ferric molybdate (Fe2Mo3O12) (space group Pbcn)
functional: r2SCAN+U, with HSE06's ε∞
highest Γ-point phonon frequency including LO–TO splitting: 1004 cm^-1
zero-frequency birefringence: 0.142

orthorhombic gadolinium aluminate
functional: r2SCAN, with HSE06's ε∞
highest Γ-point phonon frequency including LO–TO splitting: 753 cm^-1
largest principal refractive index: 2.00